Calculated properties

- gas-phase reaction WH6 → WH5 + H: a collision-limit estimate on PBE0-D3(BJ) (remark: not checked against measurements) log10 of an upper bound on the high-pressure rate constant in s⁻¹ at 200 °C -11.6, log10 of an upper bound on the high-pressure rate constant in s⁻¹ at 300 °C -6.5, log10 of an upper bound on the high-pressure rate constant in s⁻¹ at 400 °C -2.9